Computed values

compound & case & functional & remark & ¹¹⁵In NMR quadrupolar coupling parameter C_Q [MHz] \\
\hline
amorphous InGaZnO4 (cooled at 270 K/ps) & In atom (bonded to 5 O at 2.09 to 2.13 Å), defect-free, quenched sample 7 & r²SCAN with semicore states & such values missed their lab check, which had only other elements; a learned potential made the glass & 274 \\